Computed values

At the r²SCAN level, Ga2SiO3 (#4) shows a formation energy of -2.04 eV/atom.
According to r²SCAN, Ba2GeSiP4 (I-4) has a formation energy of -0.78 eV/atom.
At the r²SCAN+U level, FeCu2F6 (#18) shows a formation energy of -2.08 eV/atom.
According to vdW-DF-cx, ordered GeTe0.75S0.25 (#160) has a formation energy of -0.12 eV/atom.
At the r²SCAN+rVV10 level, YbSiBr6 (P-1) shows a formation energy of -1.38 eV/atom.
According to r²SCAN+rVV10, TiGa2MgO6 (#13) has a formation energy of -2.70 eV/atom.
At the r²SCAN level, Sc3TmO6 (#146) shows a formation energy of -3.88 eV/atom.
According to r²SCAN+U, VO2H2 (#164) has a formation energy of -1.53 eV/atom.
According to r²SCAN, Sr5O3 (#59) has a formation energy of -2.18 eV/atom.
According to r²SCAN+rVV10, CuHgPCl (C2/m) has a formation energy of -0.39 eV/atom.
According to r²SCAN, Mn5SiB2 (#140) has a formation energy of -0.35 eV/atom.
According to r²SCAN, Pt2Au2ZrO5 (C2/m) has a formation energy of -1.03 eV/atom.
At the r²SCAN level, BiGaO3 (Pmc21) shows a formation energy of -1.65 eV/atom.
At the r²SCAN level, Ti7Ge (#187) shows a formation energy of -0.15 eV/atom.
According to r²SCAN, Al4Ge3 (P2/m) has a formation energy of 0.04 eV/atom.
According to r²SCAN, L12 Fe3Ge has a formation energy of -0.08 eV/atom.
According to r²SCAN, AuNi2 (#191) has a formation energy of 0.19 eV/atom.
According to r²SCAN, MoSc2N (#11) has a formation energy of -0.85 eV/atom.
According to r²SCAN, HfZn2O4 (#31) has a formation energy of -2.53 eV/atom.
At the r²SCAN+U+rVV10 level, SnCrF7 (#14) shows a formation energy of -2.80 eV/atom.
At the r²SCAN+rVV10 level, WOI2 (#6) shows a formation energy of -0.88 eV/atom.
According to r²SCAN, Mo5VZr2N3 (#123) has a formation energy of -0.87 eV/atom.
At the r²SCAN+rVV10 level, SnIrS4 (Pm) shows a formation energy of -0.43 eV/atom.
According to r²SCAN, ZnHfN2 (Pna21) has a formation energy of -1.12 eV/atom.
At the r²SCAN level, TiAu2 (I4/mmm) shows a formation energy of -0.48 eV/atom.
According to r²SCAN+rVV10, Na3SbTeSe3 (#160) has a formation energy of -0.81 eV/atom.
At the r²SCAN+U level, MoMnBO4 (#62) shows a formation energy of -2.25 eV/atom.
According to HSE, Ga3As2P (#44) has a formation energy of -0.47 eV/atom.
According to HSE, Cs2Na2Tc2O11P2 (#2) has a formation energy of -2.01 eV/atom.
According to r²SCAN, RuCoSr6Si (#63) has a formation energy of -0.11 eV/atom.
At the r²SCAN level, ZnGeP2 (zinc germanium phosphide) (#115) shows a formation energy of -0.26 eV/atom. Experimentally, ZnGeP2 (I-42d) has a formation enthalpy of -96.7 kJ/mol.
According to r²SCAN, GaCoBaN2 (#166) has a formation energy of -0.30 eV/atom.